DFT results

Q: What does r²SCAN give for tetragonal Ga₂Ba₅Sb (I4/mcm)?
A: The log-log slope of magnetic moment versus volume is 0.58 and the bulk modulus is 23.0 GPa.

Task: estimate the r²SCAN+U result for monoclinic Ba₂MnB₂O₆ (C2/m).
Answer: log-log slope of magnetic moment versus volume 0.03 and bulk modulus 78.9 GPa

Q: What does r²SCAN give for tetragonal Ir₉FeHf₂ (P4/mmm)?
A: The log-log slope of magnetic moment versus volume is 0.75 and the bulk modulus is 302 GPa.

Task: estimate the r²SCAN result for orthorhombic GaCo₅Mn₆ (Cmmm).
Answer: log-log slope of magnetic moment versus volume 0.54 and bulk modulus 149 GPa

Task: estimate the r²SCAN result for Cr3PtN (P-4m2).
Answer: log-log slope of magnetic moment versus volume 1.08 and bulk modulus 165 GPa

Task: estimate the r²SCAN result for tetragonal Pd₆CrTa (P4/mmm).
Answer: log-log slope of magnetic moment versus volume 0.46 and bulk modulus 187 GPa

Task: estimate the r²SCAN result for Y2ScAuO (P4/mmm).
Answer: log-log slope of magnetic moment versus volume 9.24 and bulk modulus 105 GPa

Task: estimate the r²SCAN result for rhombohedral AlZnAg₂La₄ (R3̄m).
Answer: log-log slope of magnetic moment versus volume -2.60 and bulk modulus 51.1 GPa

Task: estimate the r²SCAN+U result for cubic VTa₃Sr₄O₁₂ (Im3̄m).
Answer: log-log slope of magnetic moment versus volume 1.31 and bulk modulus 172 GPa

Task: estimate the r²SCAN+rVV10 result for Sr2CuGa (R3m).
Answer: log-log slope of magnetic moment versus volume -3.55 and bulk modulus 20.8 GPa

Task: estimate the r²SCAN result for Ca3La4 (I4/mmm).
Answer: log-log slope of magnetic moment versus volume 2.40 and bulk modulus 20.2 GPa

Task: estimate the r²SCAN result for MnPd2Ag (P4/mmm).
Answer: log-log slope of magnetic moment versus volume 0.35 and bulk modulus 136 GPa

Q: What does r²SCAN give for orthorhombic Ru₃Mn₅ (Cmmm)?
A: The log-log slope of magnetic moment versus volume is 0.90 and the bulk modulus is 158 GPa.

Q: What does r²SCAN give for monoclinic Co₂Mg₃Y₄ (P2/m)?
A: The log-log slope of magnetic moment versus volume is 1.01 and the bulk modulus is 46.9 GPa.

Q: What does r²SCAN give for TaFe2B2 (I4/mmm)?
A: The log-log slope of magnetic moment versus volume is 1.84 and the bulk modulus is 245 GPa.

Q: What does r²SCAN give for ZnPtAsO6 (P-31c)?
A: The log-log slope of magnetic moment versus volume is 0.08 and the bulk modulus is 149 GPa.

Q: What does r²SCAN give for tetragonal Pt₄RhBa₂Sb₃ (P4̄m2)?
A: The log-log slope of magnetic moment versus volume is 0.99 and the bulk modulus is 99.8 GPa.

Task: estimate the r²SCAN result for orthorhombic AlCuSc₃ (Cmcm).
Answer: log-log slope of magnetic moment versus volume -0.75 and bulk modulus 75.5 GPa

Task: estimate the r²SCAN result for Zr6FeSi2 (P-62m).
Answer: log-log slope of magnetic moment versus volume 5.94 and bulk modulus 103 GPa

Q: What does r²SCAN give for orthorhombic Mn₃Si (Pmmn)?
A: The log-log slope of magnetic moment versus volume is 1.25 and the bulk modulus is 112 GPa.

Q: What does r²SCAN give for orthorhombic CrVB₃ (Cmcm)?
A: The log-log slope of magnetic moment versus volume is 6.24 and the bulk modulus is 255 GPa.

Task: estimate the r²SCAN result for tetragonal InZrSc₂ (P4/mmm).
Answer: log-log slope of magnetic moment versus volume 0.75 and bulk modulus 74.4 GPa

Task: estimate the r²SCAN result for orthorhombic Al₃MnY (Pnma).
Answer: log-log slope of magnetic moment versus volume 0.98 and bulk modulus 77.6 GPa

Q: What does r²SCAN give for orthorhombic Pd₅Ni₃ (Cmmm)?
A: The log-log slope of magnetic moment versus volume is 0.33 and the bulk modulus is 188 GPa.